| Formula | Symmetry | System | Theory | Remark | Result |
|---|---|---|---|---|---|
| tetragonal KCuH2 | I-42d | - | HSE06 | - | computed electronic band gap 3.4 eV |
| tetragonal Cs2SF4Cl2 | I4/m | - | SG4 | doubtful | average electron effective mass 2.39 m₀ |
| TaPtNi2 | I4/mmm | - | HSE06 | - | wavenumber of the lowest-lying optical phonon at the Brillouin zone centre (negative if imaginary) 107.7 cm⁻¹ |
| monoclinic Rb2ZrClI3Br2 | Cm | uniaxially strained by +3% along [001] | PBEsol | - | computed direct gap E_g,dir 1.890 eV |
| Sc2RuCo | P4/mmm | - | PBEsol | without LO-TO splitting | highest Γ-point phonon frequency 321 cm⁻¹ |
| CaZn2Ge2 | C2/m | - | MACE-MPA-0 (machine-learned potential) | doubtful | wavenumber of the lowest-lying optical phonon at the Brillouin zone centre (negative if imaginary) 22.60 cm⁻¹ |
| orthorhombic LuAl2N3 | Imm2 | - | SevenNet-0+D3(BJ) (machine-learned potential) | without LO-TO splitting | highest Γ-point phonon frequency 701 cm⁻¹ |
| orthorhombic CoNiGaHg | Pmmm | - | optB88-vdW | - | density of states within about 0.4 eV of the Fermi energy 0.741 states/eV per atom |
| HfZrN2 | I41/amd | - | SevenNet-0 (machine-learned potential) | without LO-TO splitting | highest Γ-point phonon frequency 395 cm⁻¹ |
| rhombohedral TeSe2 | R-3m | - | rev-vdW-DF2 | - | ΔE_f 0.0 eV/atom |
| tetragonal SbSO | I4/mmm | uniaxially strained by -1% along [110] | r2SCAN | without LO-TO splitting | highest Γ-point phonon frequency 522 cm⁻¹ |
| hexagonal KBrF2 | P63/mmc | - | PBEsol | without LO-TO splitting | highest Γ-point phonon frequency 511 cm⁻¹ |
| cubic LaPd2 | Fd-3m | - | HSE06 | - | density of states within about 0.2 eV of the Fermi energy 0.294 states/eV per atom |
| orthorhombic Sc3GeSe2 | Immm | uniaxially strained by +3% along [100] | HSE06 | - | computed electronic band gap 0.0 eV |
| tetragonal CsAgMgTe2 | I-4m2 | - | r2SCAN | - | lattice parameter a 4.608 Å; unit-cell edge length c 16.00 Å; mass per unit volume 5.087 g/cc; average nearest-neighbor distance ⟨d_NN⟩ 3.088 Å; minimum first-shell distance around Te 2.862 Å; first-shell Te bond distance (max.) 2.862 Å |
| rhombohedral In2Al2Sb3As | R3m | - | r2SCAN | - | ΔE_f -0.3 eV/atom |